Relaxed structures from a DFT study of one H2S molecule on free-standing monolayer 1H-MoS2 with a hole of one ring (three Mo and three S columns)

They can include metastable forms, forms that only their symmetry keeps from distorting, and reference structures, such as a clean host or a free molecule. Many lattices were held, and may come from another functional. Learned potentials proposed many of the starting structures, and made any amorphous part.

A sheet (2 H, 24 Mo and 49 S atoms), relaxed in r2SCAN+rVV10:
75
Lattice="14.2902 8.2505 0 -14.2902 8.2505 0 0 0 17" pbc="T T F"
S 3.155 3.736 6.819
S -7.95 6.412 6.845
S -11.203 6.469 6.835
S -9.534 9.136 6.777
S -6.355 9.15 6.846
S 3.189 9.177 6.845
S -1.659 11.9 6.817
S 1.612 11.939 6.775
S 4.764 11.929 6.844
S -3.114 3.604 6.903
S -6.334 3.656 6.862
S 6.35 3.678 6.862
S -4.758 6.38 6.868
S -1.571 6.35 6.902
S 1.596 6.437 6.88
S 8.005 6.436 6.903
S 4.793 6.452 6.867
S -3.192 9.124 6.866
S 9.612 9.144 6.903
S -0.01 9.162 6.861
S 6.387 9.18 6.869
S -4.778 11.9 6.88
S 0.086 3.478 7.131
S -2.969 14.689 7.132
Mo 3.318 1.919 8.344
Mo -0.003 12.669 8.341
Mo -7.939 4.584 8.4
Mo -4.77 4.559 8.442
Mo 4.759 4.612 8.41
Mo -9.603 7.326 8.373
Mo -6.358 7.324 8.407
Mo -3.176 7.302 8.437
Mo 0.007 7.335 8.435
Mo 6.379 7.35 8.438
Mo 3.194 7.365 8.428
Mo -7.958 10.057 8.391
Mo -4.781 10.052 8.427
Mo -1.615 10.073 8.409
Mo 1.603 10.113 8.39
Mo 4.769 10.094 8.407
Mo 7.957 10.101 8.442
Mo -6.349 12.827 8.436
Mo 3.145 12.904 8.372
Mo -3.2 1.847 8.511
Mo -1.587 4.549 8.499
Mo 1.606 4.631 8.453
Mo 9.556 7.35 8.5
Mo -3.208 12.796 8.452
S -1.347 0.784 8.602
H 0.054 2.498 9.855
S -7.982 6.423 9.94
S -11.241 6.49 9.877
S 4.737 11.951 9.939
H -2.137 15.207 9.854
S -6.376 3.681 9.99
S 3.166 3.666 9.981
S -4.788 6.404 9.986
S -1.585 6.424 10.011
S 4.778 6.435 9.986
S 7.934 6.411 10.011
S 1.611 6.473 10.004
S -9.581 9.136 9.957
S -6.388 9.144 9.971
S -3.184 9.146 9.985
S 0.004 9.198 9.963
S 3.178 9.211 9.97
S 6.35 9.194 9.987
S -7.963 11.898 9.964
S -4.801 11.87 10.003
S -1.592 11.926 9.979
S 1.588 11.98 9.955
S -3.172 3.655 10.059
S 9.539 9.17 10.059
S 0.042 3.796 10.225
S -3.266 14.567 10.224

A sheet (2 H, 24 Mo and 49 S atoms), relaxed in r2SCAN+rVV10:
75
Lattice="14.2902 8.2505 0 -14.2902 8.2505 0 0 0 17" pbc="T T F"
S -7.942 6.385 6.835
S -4.715 6.354 6.837
S 4.807 6.368 6.846
S 8.004 6.376 6.835
S -9.547 9.131 6.824
S -6.321 9.111 6.828
S -3.123 9.107 6.836
S 3.212 9.119 6.841
S 6.401 9.125 6.83
S 9.655 9.12 6.838
S -7.901 11.866 6.84
S -4.718 11.857 6.829
S -1.508 11.902 6.833
S 1.589 11.918 6.834
S 4.769 11.895 6.835
S 7.983 11.871 6.838
S -3.056 14.611 6.849
S -3.079 3.541 6.866
S 3.208 3.579 6.86
S -1.531 6.32 6.867
S 1.638 6.33 6.875
S 0.049 9.104 6.852
S 3.041 14.72 6.87
S 0.088 3.402 7.089
H -0.185 1.312 8.132
Mo -4.708 4.522 8.395
Mo -1.522 4.49 8.437
Mo 4.808 4.536 8.407
Mo -9.585 7.31 8.38
Mo -6.322 7.28 8.386
Mo -3.13 7.275 8.405
Mo 0.048 7.267 8.419
Mo 3.223 7.288 8.417
Mo 6.402 7.29 8.393
Mo 9.648 7.265 8.382
S 13.139 8.652 8.443
Mo -11.042 10.039 8.403
Mo -7.912 10.02 8.39
Mo -4.725 10.023 8.387
Mo -1.545 10.045 8.393
Mo 4.801 10.047 8.389
Mo 7.998 10.026 8.383
Mo 11.207 9.986 8.404
Mo 1.634 10.055 8.395
Mo -6.3 12.781 8.386
Mo -3.118 12.816 8.378
Mo 0.035 12.802 8.377
Mo 6.371 12.796 8.382
Mo 3.161 12.873 8.38
Mo 1.662 4.504 8.452
H 0.02 2.367 9.819
S -7.947 6.384 9.928
S 8.014 6.375 9.937
S -6.319 9.109 9.945
S 6.406 9.131 9.946
S 9.638 9.11 9.935
S -7.883 11.863 9.947
S -4.711 11.863 9.939
S -1.507 11.92 9.933
S 1.587 11.937 9.933
S 4.768 11.904 9.931
S 7.97 11.869 9.932
S -3.043 14.625 9.901
S 3.04 14.725 9.892
S -3.12 3.539 9.95
S 3.241 3.568 9.975
S -4.733 6.356 9.952
S -1.552 6.357 9.976
S 1.647 6.372 9.987
S 4.827 6.373 9.965
S -9.532 9.117 9.954
S -3.131 9.123 9.952
S 0.046 9.129 9.953
S 3.22 9.143 9.959
S 0.062 3.667 10.176
